formula; symmetry; method; B0 [GPa]; measured
Al2GaB3P6; No. 8; DFT-PBE; 102; -
ZnCd2F2Br4; No. 139; PET-MAD-S 1.6 (machine-learned potential); 32; -
CaAl2SnO6; R-3; SevenNet-0 (machine-learned potential); 114; -
Y3ScPt4Bi4; No. 215; PET-OMat-S (machine-learned potential); 90; -
InGaN2; No. 8; GFN1-xTB (tight binding); 87; -
zinc-blende hafnium monocarbide; -; DFT-PBEsol; 167; HfC (B1 NaCl, Fm-3m): bulk modulus 242 GPa (298 K)
W; Im-3m; EAM (force field); 308; bulk modulus 323.2 GPa (300 K)
K4AgAuBi2; No. 12; DFT-PBE; 15; -
Na2TaNbS6; No. 146; PET-OMat-S (machine-learned potential); 35; -
silicon-I; -; DFT (r2SCAN); 97; bulk modulus 99.2 GPa
zinc-blende magnesia; -; PBEsol+D3(BJ); 124; MgO (magnesiowustite): bulk modulus 160 GPa (isothermal)
Ba2SeSO6; No. 6; MACE-MPA-0+D3(BJ) (machine-learned potential); 51; -